PBEsol predicts that CrAgSSe (space group R3m) (+1.5% uniaxial strain along [0001], other dimensions held) has an avg. NN distance rNN of 2.427 angstrom, a minimum first-shell distance around Ag of 2.407 angstrom and a maximum first-shell bond length around silver of 2.407 angstrom.
PBE predicts that IrPt3Si4 (space group Pm) (+1.5% shear strain between [001] and [010]) has an avg. NN distance rNN of 2.424 angstrom, a minimum first-shell distance around Pt of 2.414 angstrom and a maximum first-shell bond length around platinum of 2.981 angstrom.
PBEsol gives Mg2LaNi9 (space group R-3m) (+1% biaxial strain in the (0001) plane, other dimensions held) an avg. NN distance rNN of 2.495 angstrom, a minimum first-shell distance around Ni of 2.378 angstrom and a maximum first-shell bond length around nickel of 2.458 angstrom.
PBE predicts that CuCo (space group P3m1) (on the lattice of RhCo) has an avg. NN distance rNN of 2.544 angstrom and a Cu-site bond length averaged over the 12 nearest neighbours of 2.644 angstrom.
LDA predicts that GaIn3P4 (space group P-43m) (on the lattice of In3GaAs4) has an avg. NN distance rNN of 2.516 angstrom and a P-site bond length averaged over the 4 nearest neighbours of 2.570 angstrom.
PBEsol gives SnCu3 (space group Fm-3m) (on the lattice of Ni3Sn) an avg. NN distance rNN of 2.531 angstrom and a Cu-site bond length averaged over the 8 nearest neighbours of 2.531 angstrom.
r2SCAN gives Pt2Co3Si10 (space group I4/mmm) (on the lattice of Co3Ni2Si10) an avg. NN distance rNN of 2.265 angstrom and a Pt-site bond length averaged over the 8 nearest neighbours of 2.398 angstrom.
PBEsol predicts that Ti2O3 (space group R-3c) (on the lattice of Fe2O3) has an avg. NN distance rNN of 1.863 angstrom and a Ti-site bond length averaged over the 6 nearest neighbours of 1.908 angstrom.
PBE+D3(BJ) predicts that Sn5S3Se7 (space group Cm) (+6.75% shear strain between [010] and [100]) has an avg. NN distance rNN of 2.644 angstrom, a minimum first-shell distance around Se of 2.680 angstrom and a maximum first-shell bond length around selenium of 2.768 angstrom.
PBE gives Ga3PAs2 (space group P3m1) (+1.5% biaxial strain in the (0001) plane, other dimensions held) an avg. NN distance rNN of 2.456 angstrom, a minimum first-shell distance around P of 2.398 angstrom and a maximum first-shell bond length around phosphorus of 2.462 angstrom.
PBE predicts that Sn2Cu3Ag3 (space group Pm) (+2% biaxial strain in the (100) plane, other dimensions held) has an avg. NN distance rNN of 2.813 angstrom, a minimum first-shell distance around Sn of 2.817 angstrom and a maximum first-shell bond length around tin of 3.100 angstrom.
rev-vdW-DF2 predicts that an isolated sheet of GeSb2Se4 (+2% uniaxial strain in its plane, at right angles to a shortest lattice vector) has an avg. NN distance rNN of 2.782 angstrom, a thickness between the outermost atoms of 10.44 angstrom, a minimum first-shell distance around Sb of 2.792 angstrom, a maximum first-shell bond length around antimony of 3.008 angstrom and a transverse in-plane strain ε_trans of -0.463 %.
PBE+D3(BJ) gives SnPtS2Se2 (space group Pm) (+2.4% uniaxial strain along [010], other dimensions held) an avg. NN distance rNN of 2.541 angstrom, a minimum first-shell distance around S of 2.434 angstrom and a maximum first-shell bond length around sulfur of 2.629 angstrom.
PBE predicts that Pt3Zn2Al (space group P4/mmm) (on the lattice of Ni3Zn2Al) has an avg. NN distance rNN of 2.496 angstrom and a mean first-shell distance ⟨R⟩ for the Pt site of 2.651 angstrom.
PBEsol gives MoW2O9 (space group Cmmm) (+2.25% shear strain between [001] and [100]) an avg. NN distance rNN of 1.898 angstrom, a minimum first-shell distance around O of 1.895 angstrom and a maximum first-shell bond length around oxygen of 1.904 angstrom.
PBEsol gives Gd2SbO2 (space group I4/mmm) (on the lattice of Gd2BiO2) an avg. NN distance rNN of 2.506 angstrom and a Sb-site bond length averaged over the 20 nearest neighbours of 3.740 angstrom.
r2SCAN gives Ni2Co3Si10 (space group Immm) (+2% biaxial strain in the (001) plane, other dimensions held) an avg. NN distance rNN of 2.309 angstrom, a minimum first-shell distance around Ni of 2.345 angstrom and a maximum first-shell bond length around nickel of 2.383 angstrom.
r2SCAN gives PtRhTa6 (space group P4/mmm) (on the lattice of W6RhPt) an avg. NN distance rNN of 2.790 angstrom and a Ta-site bond length averaged over the 12 nearest neighbours of 2.801 angstrom.
PBEsol predicts that Sn3GeTe4 (space group R3m) (-3.6% uniaxial strain along [11-20], other dimensions held) has an avg. NN distance rNN of 2.937 angstrom, a minimum first-shell distance around Ge of 2.852 angstrom and a maximum first-shell bond length around germanium of 2.863 angstrom.
PBEsol predicts that an isolated sheet of BiSbSe3 (+1% biaxial strain in its plane) has an avg. NN distance rNN of 2.853 angstrom, a thickness between the outermost atoms of 6.844 angstrom, a minimum first-shell distance around Se of 2.797 angstrom and a maximum first-shell bond length around selenium of 3.053 angstrom.
r2SCAN gives NbO2 (space group I4_1/amd) (+1% uniaxial strain along [110], other dimensions held) an avg. NN distance rNN of 2.017 angstrom, a minimum first-shell distance around O of 2.017 angstrom and a maximum first-shell bond length around oxygen of 2.148 angstrom.
PBE gives δ-SnAu (+2% uniaxial strain along [1-100], other dimensions held) an avg. NN distance rNN of 2.883 angstrom, a minimum first-shell distance around Sn of 2.936 angstrom and a maximum first-shell bond length around tin of 2.941 angstrom.
PBE+D3(BJ) predicts that VLaS4 (space group P2/m) (on the lattice of LaVSe4) has an avg. NN distance rNN of 2.376 angstrom and a mean first-shell distance ⟨R⟩ for the S site of 2.417 angstrom.
PBEsol gives NiCo2FeB2 (space group Cm) (+2.4% shear strain between [010] and [100]) an avg. NN distance rNN of 2.091 angstrom, a minimum first-shell distance around B of 2.077 angstrom and a maximum first-shell bond length around boron of 2.141 angstrom.
PBE predicts that SnSi5C4Ge2 (space group P3m1) (+1.5% biaxial strain in the (10-10) plane, other dimensions held) has an avg. NN distance rNN of 2.008 angstrom, a minimum first-shell distance around C of 1.887 angstrom and a maximum first-shell bond length around carbon of 2.080 angstrom.
PBEsol predicts that CrN (space group I4/mmm) (+2.4% shear strain between [100] and [001]) has an avg. NN distance rNN of 2.031 angstrom, a minimum first-shell distance around N of 2.031 angstrom and a maximum first-shell bond length around nitrogen of 2.039 angstrom.
PBE gives Ti2NbTa2C5 (space group R3m) (-1.5% biaxial strain in the (0001) plane, other dimensions held) an avg. NN distance rNN of 2.185 angstrom, a minimum first-shell distance around C of 2.159 angstrom and a maximum first-shell bond length around carbon of 2.216 angstrom.
PBEsol predicts that SnSi3O8 (space group P2/m) (on the lattice of GeSi3O8) has an avg. NN distance rNN of 1.767 angstrom and a Sn-site bond length averaged over the 6 nearest neighbours of 1.973 angstrom.
LDA predicts that HfW2TiSi4 (space group Pmm2) (+2.4% biaxial strain in the (001) plane, other dimensions held) has an avg. NN distance rNN of 2.611 angstrom, a minimum first-shell distance around Hf of 2.756 angstrom and a maximum first-shell bond length around hafnium of 3.040 angstrom.
PBE+D3(BJ) predicts that TaZr2TiSe8 (space group C2/m) (+1.5% biaxial strain in the (100) plane, other dimensions held) has an avg. NN distance rNN of 2.638 angstrom, a minimum first-shell distance around Se of 2.596 angstrom and a maximum first-shell bond length around selenium of 2.672 angstrom.
PBEsol predicts that HfTiO4 (space group P21212) (+4.5% shear strain between [100] and [010]) has an avg. NN distance rNN of 1.953 angstrom, a minimum first-shell distance around O of 1.878 angstrom and a maximum first-shell bond length around oxygen of 2.183 angstrom.
PBEsol gives RuZnP2 (space group R3m) (+2.4% biaxial strain in the (0001) plane, other dimensions held) an avg. NN distance rNN of 2.281 angstrom, a minimum first-shell distance around Zn of 2.355 angstrom and a maximum first-shell bond length around zinc of 2.458 angstrom.